{"formula": "cubic ordered InSb0.75P0.25", "sg": "#215", "xc": "DFT-r2SCAN", "volume [Å³ per atom]": 32.6}
{"formula": "MgCdO2", "sg": "Cm", "xc": "MACE-MPA-0 (machine-learned potential)", "elastic Debye temperature [K]": 333.6}
{"formula": "WSSe", "case": "ultrathin sheet, bilayer, one layer rotated by 180°, S at the hollow site", "xc": "PBE+D3(BJ)", "theoretical smallest direct gap [eV]": 1.177}
{"formula": "tetragonal TaMo", "sg": "#129", "case": "2/2 SL", "xc": "DFT-PBEsol", "density of states within about 0.4 eV of the Fermi level [states/eV per atom]": 0.615, "Drude plasma energy (mean over directions) [eV]": 7.624, "Drude plasma energy (in the basal plane) [eV]": 7.768, "Drude plasma energy (along c) [eV]": 7.327, "resistivity times mean free path, ρλ (mean over directions) [10⁻¹⁶ Ω m²]": 7.133, "resistivity times mean free path, ρλ (in the basal plane) [10⁻¹⁶ Ω m²]": 6.827}
{"formula": "tetragonal Re3Ga", "sg": "#139", "xc": "DFT-r2SCAN", "density [g/cm³]": 17.92, "mean distance to the nearest neighbour [Å]": 2.679, "lattice constant a [Å]": 3.789, "lattice constant c [Å]": 8.112, "mean distance from Ga to its 12 nearest neighbours [Å]": 2.743}
{"formula": "SnSSe", "case": "sheet, two layers, turned 180°, Se over Se", "xc": "r2SCAN+D3(BJ)", "lattice constant a [Å]": 3.741, "mean distance to the nearest neighbour [Å]": 2.627, "height between the outermost atoms [Å]": 9.133, "spacing of the two layers' centres [Å]": 6.094}
{"formula": "gallium selenide (GaSe)", "case": "ultrathin sheet, bilayer, 180° twist, Se on top of Ga", "xc": "DFT (LDA)", "binding energy of the two layers [J/m²]": 0.144}
{"formula": "orthorhombic ordered GaP0.75As0.25", "sg": "#38", "xc": "PET-OMat-S (machine-learned potential)", "energy of formation [eV per atom]": -0.39}